Computed values

crystal; space group; method; calculated bandgap energy [eV]
IrRu4Ni3; P2/m; HSE06; 0.00